Relaxed structures from a DFT study of these cases:
- an O vacancy near the interface of amorphous SiO2 on amorphous InGaZnO4
- an O vacancy with added S near the interface of amorphous SiO2 on amorphous InGaZnO4

They can include metastable forms and reference structures, such as a clean host or a free molecule. Learned potentials proposed many of the starting structures, and made any amorphous part.

A periodic cell (Ga20In20O149SSi35Zn20, charge +6), relaxed in HSE06:
245
Lattice="11 0 0 0 11 0 0 0 26.3236" pbc="T T T"
Si 9.32 9.979 0.071
Zn 0.589 5.622 0.214
O 6.596 1.74 0.252
O 7.67 9.864 0.257
O 4.445 10.21 0.294
Zn 8.638 2.022 0.441
O 1.846 2.196 0.446
O 9.812 0.472 0.493
O 4.524 3.625 0.53
Ga 6.152 10.992 0.507
O 1.663 7.317 0.606
O 1.763 10.17 0.607
In 5.387 5.601 0.91
O 9.719 5.824 0.905
O 10.101 8.977 1.093
O 6.793 7.2 1.283
In 0.711 0.744 1.44
Zn 2.746 3.424 1.638
In 8.939 7.411 1.796
Ga 0.945 8.658 1.816
O 8.977 3.226 1.927
O 1.063 4.625 1.924
O 6.056 10.774 2.324
Zn 4.341 9.628 2.353
Ga 10.608 3.641 2.599
O 4.521 5.71 2.745
O 2.587 8.644 2.793
O 0.447 2.053 3.035
O 10.879 7.483 3.118
O 0.559 10.275 3.07
O 3.447 0.193 3.218
O 5.907 2.921 3.156
Zn 7.777 2.611 3.274
Zn 6.463 7.301 3.388
O 8.155 8.425 3.448
O 3.233 3.203 3.486
Zn 0.869 5.84 3.492
Zn 7.544 10.261 3.481
Zn 3.558 7.17 3.606
O 8.592 0.894 3.78
In 5.164 1.113 3.804
Ga 4.8 4.243 3.792
O 5.023 8.445 3.976
Ga 2.196 10.137 4.019
O 10.358 4.558 4.264
In 10.625 0.684 4.44
O 6.812 5.721 4.452
O 2.299 6.198 4.748
In 9.789 8.228 4.79
Ga 2.54 2.283 4.921
O 6.385 10.924 5.081
O 1.67 0.668 5.272
In 8.53 4.898 5.257
O 7.464 3.002 5.403
O 4.259 1.879 5.626
O 4.696 4.567 5.633
O 2.365 9.155 5.599
O 9.646 10.122 5.584
Zn 5.292 9.369 5.707
In 8.076 0.976 5.921
Ga 1.864 7.453 6.02
O 10.102 1.895 6.072
O 1.84 3.576 6.084
Zn 10.925 3.668 6.11
O 8.678 6.928 6.073
Zn 6.6 6.496 6.31
Ga 5.958 3.445 6.444
O 0.11 7.715 6.44
Ga 3.115 4.846 6.57
O 6.13 8.162 7.001
O 9.588 4.754 7.17
In 1.968 10.518 7.171
Ga 4.45 1.029 7.255
O 2.757 6.497 7.321
O 4.358 10.218 7.302
O 6.79 4.817 7.41
Ga 9.922 6.694 7.507
Zn 9.847 9.846 7.494
O 5.989 1.924 7.587
O 7.814 10.777 7.704
Zn 10.49 1.681 8.066
Ga 7.239 9.014 8.116
O 2.84 1.218 8.158
O 3.663 4.018 8.178
O 0.223 10.921 8.182
O 8.683 2.318 8.296
Ga 8.109 4.059 8.461
O 9.006 8.349 8.525
O 2.28 9.05 8.712
Ga 7.26 1.279 8.849
Ga 2.384 2.855 8.807
O 0.2 6.169 8.783
O 0.583 3.164 8.886
In 2.061 7.018 9.204
In 4.266 9.467 9.368
Zn 4.952 3.831 9.67
Ga 10.822 4.634 9.723
O 6.742 3.211 9.759
O 8.97 4.9 9.905
O 4.24 7.354 9.905
O 6.616 9.159 9.862
O 4.906 0.256 10.149
Zn 1.101 9.59 10.275
O 6.339 6.249 10.437
O 7.715 0.562 10.457
O 3.231 2.881 10.52
In 8.72 9.252 10.611
O 10.459 10.338 10.844
O 4.234 5.257 10.994
S 4.979 6.595 11.049
O 1.28 7.711 10.968
Ga 7.996 5.748 11.272
O 2.725 9.993 11.273
In 3.305 0.973 11.355
O 0.662 4.855 11.375
Ga 6.247 10.592 11.357
In 7.725 2.533 11.481
O 9.78 2.407 11.583
Zn 2.523 4.2 11.746
O 8.949 7.274 11.681
Ga 10.669 0.836 11.892
O 1.375 1.501 12.206
O 6.109 1.402 12.287
In 0.206 6.868 12.424
O 7.759 9.864 12.446
O 7.634 4.415 12.454
O 5.092 9.44 12.519
Zn 10.697 3.721 12.72
In 3.006 9.175 13.174
O 3.804 0.973 13.429
Zn 8.538 8.261 13.388
O 10.069 0.111 13.545
O 2.498 4.449 13.631
O 10.472 8.469 13.644
O 10.286 5.494 13.696
O 2.265 7.119 13.652
Zn 8.098 0.325 13.79
Si 5.354 1.406 13.755
O 8.361 2.219 14.234
Ga 5.786 9.44 14.22
O 1.431 10.243 14.165
In 1.823 1.463 14.273
Si 10.855 9.889 14.327
O 0.037 2.714 14.353
O 5.418 2.828 14.424
Si 2.697 5.787 14.411
O 6.235 0.213 14.488
In 7.057 3.959 14.463
O 7.122 8.262 14.7
O 4.117 9.186 15.024
O 6.479 5.742 15.085
Si 9.665 2.544 15.181
Si 9.946 5.51 15.291
O 9.176 4.083 15.623
O 8.891 6.675 15.67
Si 7.272 6.957 15.727
O 3.503 5.832 15.752
O 10.216 9.932 15.806
O 2.376 1.901 16.095
O 0.356 5.597 16.076
O 9.841 1.482 16.355
Si 4.055 9.612 16.631
O 5.411 10.444 16.831
O 7.946 10.769 16.871
Si 9.542 10.957 16.876
O 4.541 3.705 17.02
O 2.754 10.457 17.003
Si 3.745 5.084 17.223
O 6.724 7.372 17.164
Si 2.557 1.036 17.424
O 4.216 8.275 17.473
O 6.361 1.777 17.592
Si 6.584 0.169 17.66
Si 0.721 5.467 17.682
O 2.235 4.901 17.772
Si 5.035 2.582 18.087
Si 5.409 7.401 18.125
O 4.699 5.955 18.188
O 3.857 1.503 18.264
O 0.632 6.964 18.269
O 10.162 10.707 18.317
O 1.3 1.202 18.389
O 10.642 4.493 18.381
Si 10.985 0.796 19.197
O 6.582 10.613 19.175
O 10.004 2.074 19.329
O 5.371 3.317 19.474
O 5.944 8.03 19.512
Si 10.329 3.6 19.712
O 2.598 7.968 19.739
Si 1.085 7.403 19.757
Si 5.897 9.533 20.165
O 0.135 8.541 20.386
O 4.325 9.832 20.395
O 3.127 4.341 20.494
O 0.385 0.17 20.609
O 0.666 3.539 20.613
O 9.064 4.192 20.553
Si 4.674 3.985 20.749
O 1.068 6.078 20.674
Si 3.295 8.739 20.981
Si 1.683 4.662 21.119
O 5.409 5.391 21.108
Si 0.609 9.766 21.348
O 6.572 9.566 21.619
O 2.145 9.521 21.793
O 4.008 7.614 21.918
O 4.771 2.962 21.997
Si 8.679 3.948 22.101
O 7.362 3.06 22.341
Si 4.972 6.387 22.295
O 1.786 4.706 22.729
O 10.757 9.797 22.695
O 9.973 3.281 22.799
O 5.991 0.827 22.889
Si 5.984 2.425 22.904
O 8.451 5.364 22.907
O 6.324 7.005 22.922
O 8.808 8.031 22.873
Si 6.678 10.38 23.014
O 8.274 10.614 23.222
Si 7.87 6.81 23.299
O 4.258 5.455 23.441
Si 9.383 9.464 23.39
Si 2.837 4.848 23.916
Si 10.432 3.209 24.334
O 6.057 9.633 24.32
O 5.683 2.904 24.432
O 0.584 2.08 24.504
O 2.877 3.39 24.645
O 2.817 0.623 24.956
O 10.805 4.66 24.996
O 2.341 5.991 24.999
O 7.81 6.795 24.953
O 2.845 8.815 25.037
O 9.717 9.4 24.971
Si 2.07 2.077 25.146
O 9.028 2.936 25.155
In 8.713 4.999 25.663
In 6.348 8.161 25.665
Si 2.826 7.357 25.762
Si 2.969 10.246 25.817
Si 5.827 3.096 26.004
O 4.421 7.137 26.176
O 6.818 4.377 26.314

A periodic cell (Ga20In20O149SSi35Zn20, charge +5, net moment 1 μB), relaxed in HSE06:
245
Lattice="11 0 0 0 11 0 0 0 26.3236" pbc="T T T"
Si 9.315 10.039 0.034
O 6.92 4.511 0.064
O 7.629 9.967 0.206
O 4.618 10.302 0.226
O 9.851 0.488 0.311
Zn 8.929 2.066 0.297
Zn 0.507 5.813 0.344
O 6.733 1.891 0.467
O 4.654 3.766 0.544
O 1.598 7.477 0.504
Ga 6.246 0.137 0.644
O 2.042 2.472 0.595
O 1.979 10.355 0.749
In 5.453 5.787 0.923
O 9.633 6.008 0.956
O 6.741 7.415 1.118
O 10.034 9.048 1.129
Zn 3.008 3.87 1.737
Ga 0.912 8.827 1.749
In 8.723 7.57 1.822
O 9.217 3.201 1.867
In 1.828 1.023 2.049
O 1.117 4.785 2.046
O 6.008 10.881 2.445
Zn 4.487 9.508 2.45
Ga 10.722 3.713 2.699
O 4.34 5.482 2.679
O 2.66 8.53 2.797
Zn 7.833 2.565 2.918
O 10.951 7.627 3.103
O 0.661 10.381 3.055
O 3.183 2.562 3.181
O 6.057 2.984 3.277
O 3.434 10.991 3.271
O 0.581 2.215 3.389
Zn 0.847 6.01 3.574
Zn 3.672 7.075 3.623
O 8.162 8.637 3.552
Zn 7.449 10.425 3.679
In 4.972 1.311 3.801
Ga 5.508 4.618 3.855
O 7.006 5.694 3.879
O 8.507 1.058 3.989
Ga 2.167 9.91 4.054
O 5.105 8.358 4.183
O 10.275 4.687 4.323
In 10.55 0.724 4.466
Zn 6.83 7.52 4.55
Ga 2.337 2.321 4.808
O 2.358 6.189 4.832
In 9.895 8.28 4.764
O 6.25 0.135 5.194
O 1.618 0.656 5.275
In 8.402 5.098 5.311
O 4.084 2.057 5.609
O 4.737 4.785 5.553
O 2.205 9.095 5.668
O 10.015 10.095 5.659
O 7.231 3.442 5.849
Zn 5.246 9.476 5.782
O 8.492 7.108 5.879
O 1.744 3.639 5.99
Zn 10.81 3.774 6.029
In 7.836 1.425 6.067
O 9.995 2.013 6.135
Ga 1.852 7.41 6.17
Ga 3.033 4.94 6.291
O 0.062 7.307 6.268
Ga 5.617 3.712 6.812
Ga 4.355 1.096 7.124
O 6.119 8.203 7.096
In 1.782 10.636 7.073
O 4.148 10.291 7.161
O 9.373 4.955 7.323
O 2.755 6.415 7.415
Zn 9.742 10.16 7.535
O 5.889 1.942 7.605
Ga 9.857 6.804 7.552
O 7.795 10.841 7.718
O 3.808 3.946 7.92
O 6.343 5.027 8.017
O 2.788 1.236 8.145
Zn 10.362 1.923 8.126
Ga 7.354 9.044 8.089
Zn 5.38 6.739 8.156
O 0.158 0.17 8.321
O 8.482 2.364 8.301
O 9.154 8.399 8.4
O 1.958 9.093 8.547
Ga 2.401 2.933 8.641
Ga 7.944 4.132 8.567
O 0.609 3.36 8.809
Ga 7.048 1.268 8.983
O 0.195 6.414 8.981
In 4.022 9.582 9.17
In 2.136 7.162 9.39
O 4.215 7.566 9.435
Zn 4.92 3.962 9.694
Ga 10.805 4.782 9.712
O 5.231 0.147 9.858
O 6.653 3.165 9.864
O 7.031 8.946 9.899
Zn 1.063 10.156 9.919
O 8.945 4.871 9.984
O 3.216 2.943 10.372
O 7.684 0.567 10.584
In 8.976 9.021 10.678
O 2.788 10.371 10.85
O 6.466 6.336 11.012
O 10.524 10.311 10.963
O 4.258 5.278 11.061
Ga 6.406 10.229 11.142
In 3.799 1.128 11.195
O 0.538 4.847 11.425
O 1.721 7.899 11.374
Ga 8.169 5.665 11.475
O 9.705 2.362 11.562
In 7.637 2.464 11.563
Zn 1.971 3.555 11.767
S 5.145 6.255 11.788
O 9.201 7.166 11.752
Ga 10.673 0.871 11.957
O 1.363 1.645 12.131
O 5.72 1.769 12.166
O 5.048 9.385 12.225
O 7.817 9.676 12.441
In 0.4 6.8 12.548
O 7.837 4.294 12.629
Zn 10.311 3.768 12.745
In 2.888 9.224 12.683
O 3.727 0.893 13.369
Zn 8.637 8.153 13.478
O 10.067 0.068 13.564
Si 5.252 1.388 13.696
O 2.485 3.844 13.66
O 10.216 5.473 13.74
O 2.141 6.532 13.719
O 10.542 8.415 13.712
Zn 8.117 0.154 13.811
O 1.476 10.247 13.911
Ga 5.709 9.319 13.96
O 6.194 0.107 14.122
In 1.869 1.607 14.207
O 8.289 2.073 14.275
O 10.925 2.686 14.306
Si 10.95 9.871 14.29
Si 2.631 5.225 14.406
O 5.373 2.639 14.646
In 6.992 3.805 14.587
O 7.016 8.133 14.562
O 4.026 9.038 14.692
O 6.388 5.629 15.039
Si 9.605 2.463 15.188
Si 9.857 5.435 15.318
O 9.067 4.001 15.627
O 8.792 6.616 15.63
Si 7.163 6.87 15.644
O 3.48 5.382 15.705
O 10.42 9.952 15.817
O 2.197 1.813 16.135
O 0.244 5.471 16.125
Si 4.011 9.455 16.307
O 9.822 1.451 16.394
O 5.402 10.281 16.46
O 7.949 10.667 16.551
O 2.735 10.315 16.717
Si 9.542 10.893 16.812
O 6.659 7.29 17.089
O 4.459 3.502 17.177
O 4.175 8.154 17.213
Si 2.488 0.812 17.347
Si 3.671 4.882 17.263
O 6.293 1.585 17.446
Si 6.55 10.986 17.358
Si 0.647 5.385 17.718
O 2.154 4.804 17.811
Si 5.31 7.31 18.002
Si 4.987 2.307 18.119
O 4.619 5.862 18.114
O 3.814 1.207 18.195
O 0.565 6.897 18.265
O 9.943 10.615 18.323
O 1.264 0.789 18.37
O 10.582 4.411 18.423
O 6.564 10.38 18.84
Si 10.904 0.605 19.195
O 10.057 1.969 19.311
O 5.811 7.932 19.401
O 5.385 2.928 19.548
O 2.577 8.024 19.59
Si 10.334 3.488 19.741
Si 1.125 7.324 19.723
Si 5.902 9.461 19.991
O 4.358 9.824 20.307
O 3.146 3.988 20.455
O 1.296 5.957 20.548
O 0.155 8.358 20.486
O 0.67 3.455 20.632
O 9.072 4.062 20.581
O 0.232 10.988 20.626
Si 4.708 3.756 20.755
O 5.338 5.24 20.932
Si 3.318 8.722 20.857
Si 1.767 4.522 21.087
Si 0.617 9.632 21.395
O 6.704 9.654 21.357
O 4.013 7.531 21.717
O 2.195 9.492 21.717
O 4.883 2.925 22.121
Si 5.01 6.323 22.088
Si 8.769 3.916 22.16
O 7.494 2.985 22.442
O 6.422 6.961 22.489
O 1.899 4.685 22.684
O 10.137 3.388 22.838
O 8.87 7.973 22.777
O 10.873 9.658 22.806
Si 6.771 10.324 22.838
O 6.096 0.783 22.903
O 8.5 5.35 22.89
Si 6.109 2.375 23.005
O 8.362 10.543 23.109
Si 7.853 6.802 23.16
O 4.366 5.497 23.35
Si 9.426 9.37 23.39
Si 2.924 4.975 23.881
O 6.083 9.416 23.968
Si 10.545 3.419 24.393
O 5.849 2.844 24.544
O 0.687 2.31 24.666
O 2.974 3.585 24.728
O 2.395 6.217 24.813
O 7.638 6.816 24.789
O 10.867 4.889 25.044
O 2.865 9.009 25.045
O 9.6 9.251 24.988
O 2.914 0.828 25.079
O 9.088 3.166 25.121
Si 2.175 2.287 25.301
In 8.731 5.209 25.628
In 6.314 8.323 25.599
Si 2.81 7.512 25.698
Si 3.086 10.404 25.86
Si 5.974 3.203 26.096
O 4.363 7.26 26.203

A periodic cell (Ga20In20O149SSi35Zn20, charge +5, net moment 1 μB), relaxed in HSE06:
245
Lattice="11 0 0 0 11 0 0 0 26.3236" pbc="T T T"
Si 9.321 9.992 0.073
Zn 0.595 5.633 0.221
O 7.668 9.893 0.245
O 6.61 1.759 0.253
O 4.468 10.222 0.28
O 1.866 2.211 0.45
Ga 6.16 0.02 0.536
O 9.825 0.485 0.477
Zn 8.652 2.037 0.451
O 4.53 3.633 0.52
O 1.663 7.333 0.588
O 1.778 10.186 0.598
In 5.393 5.613 0.914
O 9.725 5.847 0.881
O 10.098 8.991 1.095
O 6.799 7.212 1.28
In 0.725 0.754 1.441
Zn 2.756 3.444 1.66
In 8.951 7.415 1.812
Ga 0.949 8.665 1.822
O 8.982 3.247 1.926
O 1.069 4.637 1.921
O 6.061 10.787 2.339
Zn 4.354 9.632 2.368
Ga 10.615 3.649 2.606
O 4.488 5.708 2.726
O 2.594 8.652 2.785
O 0.452 2.06 3.031
O 5.915 2.933 3.142
O 10.882 7.491 3.107
O 0.567 10.286 3.059
O 3.455 0.199 3.213
Zn 7.784 2.623 3.281
Zn 6.473 7.315 3.4
O 3.257 3.21 3.498
Zn 0.868 5.846 3.506
O 8.155 8.437 3.45
Zn 7.551 10.275 3.504
Zn 3.556 7.175 3.612
O 8.601 0.908 3.778
In 5.162 1.135 3.817
Ga 4.835 4.271 3.8
O 5.024 8.451 3.973
Ga 2.202 10.147 4.019
O 10.366 4.568 4.262
In 10.631 0.69 4.445
O 6.782 5.705 4.427
O 2.3 6.205 4.754
In 9.786 8.227 4.798
Ga 2.544 2.301 4.931
O 6.385 10.934 5.084
In 8.521 4.904 5.246
O 1.678 0.678 5.268
O 7.453 3.007 5.407
O 4.263 1.898 5.64
O 4.698 4.585 5.64
O 2.348 9.157 5.593
O 9.65 10.13 5.582
Zn 5.289 9.377 5.708
In 8.079 0.988 5.931
Ga 1.854 7.456 6.032
O 10.108 1.903 6.075
O 1.837 3.587 6.092
Zn 10.919 3.681 6.121
O 8.653 6.923 6.062
Zn 6.571 6.477 6.311
O 0.095 7.702 6.44
Ga 5.943 3.44 6.456
Ga 3.114 4.859 6.572
O 6.11 8.153 6.998
O 9.573 4.758 7.176
In 1.962 10.516 7.174
Ga 4.44 1.032 7.266
O 2.756 6.504 7.329
O 4.343 10.222 7.291
O 6.773 4.813 7.423
Ga 9.895 6.699 7.517
Zn 9.834 9.845 7.497
O 5.984 1.917 7.595
O 7.809 10.765 7.705
Zn 10.49 1.678 8.07
Ga 7.227 9 8.112
O 2.828 1.222 8.164
O 3.671 4.016 8.173
O 0.217 10.912 8.196
O 8.676 2.308 8.295
Ga 8.107 4.055 8.459
O 8.991 8.333 8.52
O 2.281 9.039 8.709
Ga 7.255 1.264 8.848
Ga 2.378 2.866 8.803
O 0.181 6.184 8.802
O 0.576 3.166 8.888
In 2.057 7.007 9.222
In 4.27 9.46 9.358
Zn 4.951 3.833 9.668
Ga 10.821 4.638 9.725
O 6.738 3.207 9.76
O 8.966 4.876 9.921
O 4.244 7.337 9.928
O 6.593 9.159 9.858
O 4.902 0.265 10.144
Zn 1.096 9.594 10.254
O 6.352 6.252 10.445
O 7.715 0.554 10.459
O 3.224 2.892 10.518
In 8.716 9.256 10.602
O 10.46 10.33 10.865
O 4.265 5.241 11.03
O 1.298 7.725 10.999
S 4.993 6.59 11.066
In 3.296 0.982 11.342
Ga 7.999 5.739 11.277
O 2.714 10.009 11.263
Ga 6.237 10.588 11.344
O 0.653 4.858 11.386
In 7.724 2.532 11.469
O 9.772 2.398 11.607
Zn 2.522 4.222 11.735
O 8.956 7.264 11.693
Ga 10.668 0.829 11.9
O 1.368 1.511 12.215
O 6.118 1.399 12.298
In 0.173 6.869 12.409
O 7.627 4.407 12.465
O 5.076 9.433 12.504
O 7.743 9.859 12.453
Zn 10.705 3.712 12.726
In 2.986 9.157 13.142
O 3.8 0.976 13.425
Zn 8.531 8.264 13.383
O 10.063 0.107 13.561
O 2.51 4.437 13.632
O 10.283 5.485 13.705
O 2.275 7.113 13.657
O 10.463 8.461 13.67
Zn 8.085 0.327 13.776
Si 5.349 1.399 13.757
Ga 5.777 9.43 14.196
O 1.43 10.236 14.165
In 1.825 1.457 14.269
O 8.356 2.207 14.262
Si 10.854 9.885 14.335
O 0.036 2.712 14.37
O 5.415 2.812 14.445
Si 2.707 5.78 14.403
O 6.221 0.2 14.492
In 7.054 3.945 14.458
O 7.104 8.243 14.69
O 4.108 9.179 15.008
O 6.465 5.72 15.103
Si 9.665 2.54 15.196
Si 9.937 5.504 15.294
O 9.173 4.077 15.638
O 8.879 6.666 15.674
Si 7.26 6.945 15.72
O 3.496 5.822 15.756
O 10.236 9.934 15.826
O 2.356 1.884 16.104
O 0.342 5.597 16.087
O 9.843 1.484 16.378
Si 4.047 9.595 16.611
O 5.402 10.425 16.829
O 7.944 10.762 16.856
Si 9.541 10.956 16.88
O 4.519 3.692 17.026
O 2.748 10.438 17.001
Si 3.734 5.077 17.223
O 6.719 7.367 17.159
Si 2.548 1.014 17.425
O 4.205 8.257 17.454
Si 6.58 0.159 17.638
O 6.35 1.766 17.571
Si 0.711 5.47 17.685
O 2.225 4.906 17.782
Si 5.024 2.564 18.078
Si 5.401 7.393 18.112
O 4.696 5.944 18.187
O 3.85 1.483 18.263
O 0.621 6.968 18.272
O 10.137 10.704 18.333
O 1.298 1.171 18.403
O 10.637 4.495 18.393
Si 10.974 0.785 19.206
O 6.586 10.611 19.157
O 10.005 2.072 19.337
O 5.375 3.289 19.467
O 5.933 8.028 19.497
Si 10.328 3.598 19.72
O 2.598 7.982 19.724
Si 1.09 7.404 19.755
Si 5.903 9.532 20.147
O 0.139 8.532 20.399
O 4.333 9.836 20.391
O 3.127 4.304 20.481
O 0.367 0.162 20.623
O 0.664 3.538 20.619
O 9.065 4.19 20.562
Si 4.678 3.962 20.739
O 1.095 6.074 20.663
Si 3.303 8.742 20.969
Si 1.694 4.654 21.113
O 5.4 5.376 21.081
Si 0.613 9.759 21.358
O 6.594 9.566 21.59
O 2.156 9.525 21.786
O 4.011 7.604 21.894
O 4.782 2.947 21.992
Si 8.688 3.944 22.113
O 7.371 3.055 22.346
Si 4.981 6.379 22.269
O 1.802 4.711 22.721
O 10.778 9.781 22.713
O 9.985 3.276 22.803
O 6.007 0.816 22.881
Si 5.994 2.414 22.906
O 8.463 5.36 22.918
O 6.344 6.997 22.858
O 8.825 8.022 22.867
Si 6.694 10.366 22.995
O 8.29 10.607 23.2
Si 7.872 6.811 23.291
O 4.275 5.454 23.424
Si 9.392 9.454 23.393
Si 2.851 4.862 23.911
Si 10.447 3.218 24.341
O 6.072 9.59 24.273
O 5.688 2.893 24.429
O 0.601 2.091 24.508
O 2.888 3.405 24.64
O 7.789 6.801 24.938
O 2.836 0.641 24.953
O 10.821 4.671 24.989
O 2.354 6.015 24.976
O 2.86 8.833 25.029
O 9.708 9.396 24.974
Si 2.087 2.092 25.154
O 9.042 2.946 25.157
In 8.718 5.014 25.654
In 6.353 8.184 25.688
Si 2.834 7.375 25.754
Si 2.987 10.262 25.814
Si 5.834 3.108 26.001
O 4.424 7.147 26.171
O 6.82 4.394 26.293

A periodic cell (Ga20In20O150Si35Zn20), relaxed in r2SCAN:
245
Lattice="11 0 0 0 11 0 0 0 26.3236" pbc="T T T"
Si 9.328 10.128 0.107
O 7.665 10.066 0.224
O 4.581 10.322 0.244
O 6.659 1.872 0.315
Zn 0.609 5.759 0.317
O 9.855 0.612 0.529
O 1.951 2.408 0.549
O 4.543 3.725 0.503
O 1.651 7.472 0.523
Zn 8.663 2.162 0.629
O 1.838 10.359 0.619
Ga 6.199 0.163 0.713
O 9.747 6.012 0.894
In 5.435 5.744 0.953
O 10.083 9.075 1.079
O 6.806 7.378 1.31
In 0.785 0.94 1.518
Zn 2.843 3.742 1.779
Ga 0.935 8.788 1.849
O 8.977 3.387 2.035
O 1.106 4.802 1.981
In 8.966 7.518 1.972
Zn 4.426 9.682 2.544
O 6.074 10.866 2.484
O 4.249 5.653 2.609
Ga 10.614 3.842 2.696
O 2.612 8.735 2.777
O 6.008 3.027 3.048
O 0.539 10.438 3.021
O 0.447 2.232 3.125
O 10.886 7.668 3.126
O 3.479 0.242 3.264
O 3.42 3.166 3.499
Zn 6.516 7.452 3.484
Zn 7.845 3.013 3.583
Zn 3.543 7.199 3.572
O 8.136 8.631 3.598
Zn 0.786 6.011 3.66
Ga 5.131 4.479 3.789
Zn 7.526 10.483 3.778
In 5.103 1.364 3.879
O 6.822 5.631 3.955
Ga 2.142 10.253 4.01
O 8.504 1.147 4.051
O 5.009 8.454 4.089
O 10.285 4.844 4.223
In 10.553 0.868 4.541
O 2.329 6.321 4.787
Ga 2.463 2.487 4.899
In 9.751 8.334 4.949
O 1.655 0.836 5.238
O 6.279 0.065 5.257
O 4.704 4.857 5.543
O 1.938 9.244 5.532
O 7.153 3.305 5.593
O 4.208 2.117 5.723
O 9.957 10.213 5.725
Zn 5.379 9.311 5.823
O 1.667 3.785 5.947
In 7.711 5.446 5.852
Zn 10.659 4.022 5.96
O 10.058 2.16 6.133
Ga 1.794 7.549 6.122
In 7.89 1.38 6.22
O -0.001 7.234 6.215
Ga 3.01 5.041 6.32
O 8.33 7.463 6.512
Ga 5.478 3.594 6.766
O 4.073 10.245 6.979
In 1.838 10.701 7.079
Ga 4.476 0.995 7.165
O 9.359 4.983 7.223
O 2.679 6.538 7.348
O 5.807 8.268 7.529
O 5.999 1.853 7.631
O 6.595 4.907 7.678
Ga 9.922 6.793 7.662
Zn 9.802 10.224 7.662
O 3.827 4.036 7.802
O 7.819 10.681 7.79
Ga 7.54 8.767 7.975
Zn 10.508 1.995 8.067
O 2.937 1.235 8.203
O 0.262 0.233 8.322
O 8.543 2.208 8.28
O 2.032 9.033 8.441
O 9.457 8.46 8.582
Ga 2.626 2.971 8.69
Ga 7.93 3.954 8.652
Zn 5.667 6.612 8.78
O 0.794 3.289 8.86
In 4.213 9.331 8.947
O 0.217 6.278 8.968
Ga 7.065 1.092 9.09
In 2.12 7.082 9.351
Ga 10.909 4.646 9.739
O 4.129 7.398 9.686
O 5.344 10.981 9.797
O 6.769 2.966 9.913
O 7.17 8.706 9.867
Zn 1.191 9.949 9.942
O 9.072 4.66 9.972
O 6.466 5.72 10.272
O 3.518 2.966 10.362
Zn 5.336 4.107 10.582
O 7.729 0.413 10.735
In 9.128 8.955 10.677
O 2.921 10.216 10.818
O 10.623 10.359 10.872
In 3.819 1.025 11.141
Ga 6.445 9.947 11.069
Ga 8.006 5.657 11.191
O 1.465 7.972 11.206
O 0.752 4.842 11.396
O 9.894 2.381 11.462
In 7.824 2.377 11.668
O 9.158 7.022 11.687
Zn 2.385 3.767 11.767
Ga 10.873 0.882 11.867
O 4.146 4.849 11.942
O 1.557 1.697 12.057
O 5.745 1.883 12.21
O 5.082 9.163 12.197
O 7.843 9.447 12.432
O 7.63 4.371 12.504
In 0.422 6.739 12.51
In 2.905 8.928 12.59
Zn 10.641 3.732 12.652
O 4.606 5.261 13.29
O 10.173 0.007 13.426
O 3.78 0.829 13.383
Zn 8.607 7.899 13.425
Zn 8.195 0.043 13.491
O 2.349 6.718 13.491
Si 5.317 1.291 13.685
O 10.249 5.394 13.666
O 10.488 8.316 13.665
O 2.335 4.005 13.762
O 1.539 10.013 13.843
O 8.284 1.966 13.921
Ga 5.749 9.193 13.902
O 6.268 10.982 14.013
In 1.992 1.825 14.131
In 6.389 4.07 14.116
Si 3.093 5.408 14.086
O 10.919 2.58 14.209
Si 10.987 9.78 14.172
O 6.979 7.941 14.542
O 5.429 2.445 14.777
O 4.109 8.995 14.752
Si 9.49 2.408 14.943
Si 9.818 5.307 15.221
O 9.02 3.904 15.461
O 6.37 5.475 15.512
O 3.51 5.6 15.629
O 8.803 6.537 15.584
Si 7.188 6.802 15.731
O 10.395 9.914 15.704
O 2.2 1.862 16.098
O 0.158 5.407 16.105
O 9.675 1.422 16.207
Si 4.053 9.518 16.299
O 5.37 10.449 16.467
O 7.928 10.584 16.619
O 2.747 10.351 16.732
Si 9.527 10.877 16.673
O 4.47 3.591 17.062
Si 3.7 4.998 17.117
O 6.751 7.413 17.154
Si 2.526 0.876 17.294
O 4.25 8.296 17.321
Si 6.558 0.039 17.372
O 6.368 1.649 17.499
Si 0.66 5.371 17.631
O 2.194 4.864 17.732
Si 5.021 2.415 18.012
Si 5.366 7.36 18.012
O 3.854 1.307 18.138
O 4.641 5.923 18.073
O 0.567 6.894 18.201
O 10.03 10.663 18.185
O 1.328 0.91 18.37
O 10.647 4.427 18.469
O 6.519 10.412 18.867
Si 10.931 0.65 19.096
O 10.05 1.991 19.293
O 5.374 3.076 19.452
O 5.829 7.921 19.469
O 2.576 7.949 19.599
Si 1.089 7.309 19.663
Si 10.351 3.497 19.757
Si 5.875 9.47 19.999
O 4.316 9.813 20.299
O 3.128 4.123 20.41
O 0.121 8.383 20.389
O 0.232 0.004 20.533
O 9.092 4.074 20.619
O 1.164 5.968 20.551
O 0.67 3.432 20.691
Si 4.69 3.839 20.683
Si 3.299 8.692 20.849
O 5.367 5.291 20.955
Si 1.735 4.563 21.077
Si 0.585 9.648 21.307
O 6.642 9.644 21.392
O 2.152 9.471 21.674
O 4.008 7.545 21.763
O 4.818 2.922 22.008
Si 5.023 6.344 22.136
Si 8.732 3.942 22.191
O 7.404 3.064 22.429
O 6.423 6.98 22.585
O 1.889 4.747 22.668
O 10.838 9.696 22.713
O 6.043 0.804 22.859
O 10.027 3.308 22.914
O 8.514 5.397 22.913
O 8.854 8.04 22.906
Si 6.749 10.351 22.857
Si 6.018 2.403 22.954
O 8.35 10.634 23.019
Si 7.857 6.837 23.275
O 4.364 5.477 23.36
Si 9.417 9.489 23.39
Si 2.903 4.99 23.885
O 6.173 9.445 24.044
O 5.69 2.871 24.466
Si 10.497 3.314 24.463
O 0.671 2.201 24.614
O 2.919 3.575 24.68
O 2.392 6.235 24.811
O 7.67 6.834 24.898
O 2.938 0.825 25.021
O 10.888 4.793 25.033
O 2.902 9.011 25.03
O 9.691 9.58 24.968
Si 2.164 2.26 25.266
O 9.105 3.041 25.288
In 8.727 5.134 25.724
Si 2.846 7.525 25.717
In 6.334 8.356 25.75
Si 3.062 10.418 25.864
Si 5.851 3.189 26.038
O 4.417 7.251 26.155
O 6.825 4.495 26.258
